Simulation summary

formula & symmetry & case & method & result \\
\hline
lead selenohypodiphosphate & P2₁/c & temperature: 900, bands: hse06, carriers: electrons, doping: 19 & AMSET without the carriers' screening of phonons (r2SCAN's bands fitted to HSE06's, with spin-orbit coupling) & electron mobility at 900 K (AMSET) 3 cm²/Vs; AMSET electron mobility along the second-best axis at 900 K 2 cm²/Vs; relative contribution of polar optical phonons to electron scattering in the pure crystal at 900 K 99 %; electron POP scattering rate at 900 K (undoped crystal) 610.9 per ps; AMSET-calculated mobility at 900 K for an electron concentration of 10¹⁹ cm⁻³ 3 cm²/Vs; electron conductivity σn at 900 K (10¹⁹ electrons/cm³, AMSET) 4 S/cm \\
LaCuTe₂ & R3̄m & - & DD-r2SCANH with spin-orbit coupling & lowest direct band-to-band transition energy minus band gap in DD-r2SCANH 0.67 eV \\
SrZnOTe & P63mc & - & r²SCAN & incompressibility 52 GPa \\
AuBi2 & I4/mmm & - & r2SCAN+rVV10 & heat of formation 0.17 eV atom⁻¹ \\